{"formula": "GaP", "case": "oxygen-nitrogen pair (O_{P}–N_{P}), charge state -1", "xc": "r2SCAN", "remark": "such values missed their lab check, which had only other elements; one k-point can split like atoms by about 0.3 eV", "initial-state P 2p BE shift vs. pristine bulk (one atom, 3.5 Å from defect center) [eV]": -0.50, "initial-state Ga 2p BE shift vs. pristine bulk (one atom, 3.8 Å from defect center) [eV]": -0.08, "initial-state Ga 2p BE shift vs. pristine bulk (one atom, 3.9 Å from defect center) [eV]": -0.37, "initial-state P 2p BE shift vs. pristine bulk (one atom, 4.1 Å from defect center) [eV]": -0.22, "initial-state Ga 2p BE shift vs. pristine bulk (one atom, 4.1 Å from defect center) [eV]": -0.01, "initial-state Ga 2p BE shift vs. pristine bulk (one atom, 4.3 Å from defect center) [eV]": -0.48}